DFT results

[rev-vdW-DF2 on r2SCAN+rVV10 geometries] amorphous GeS2, reaction Ge-S + H2 → Ge-H + H-S of one molecule with one Ge-S bond, at one 2.14 Å bond picked for a low product, with the attacked Ge bonded to 3 S, and the leaving S to 2 Ge at an angle of 104° to the bond (remark: barely checked against measurements; a learned potential made the glass; probably about 0.2 eV too low, to judge by coupled cluster on molecules; the attacked bond doesn't fully break): transition-state energy (relative to the free gas and the empty glass) = 1.19 eV, activation barrier (from the molecule's lowest state beside the bond) = 1.30 eV
[HISS] V_Si near the SiO2/4H-SiC(1-100) interface, 4-fold C-coordinated site in 4H-SiC, 5.6 Å away from interface 2 (remark: one site in one model; a metastable level in HSE06; the defect moves or rebonds away from this site; the same calculation in HSE06 missed its lab check): transition level above valence band of 4H-SiC (+1/0) = 2.43 eV, transition level above valence band of 4H-SiC (0/-1) = 2.00 eV
[r2SCAN ΔSCF on HSE06 geometries] amorphous SiO2 capped with amorphous Al2O3, O atom (bonded to 1 Si at 1.60 Å and 1 Al at 1.76 Å with an angle of 131°; 5.1 Å from the defect's centre; 0.5 Å into the amorphous Al2O3 from the interface) at an O vacancy (charge 0; 2.6 Å into the amorphous Al2O3 from the interface) in a stack (remark: atoms' shifts narrowly missed their lab check; one small model of the interface): core-level O 1s binding-energy shift (relative to the mean line inside the amorphous Al2O3 without the defect) = -0.51 eV
[rev-vdW-DF2] OCHCC(O)O on the (100) surface of iridium: shortest bond from adsorbate O to surface Ir = 2.12 Å, shortest bond from adsorbate C to surface Ir = 2.02 Å, longest O-C bond length within the adsorbate = 1.41 Å, C-H bond length within the adsorbate = 1.10 Å, longest C-C bond length within the adsorbate = 1.50 Å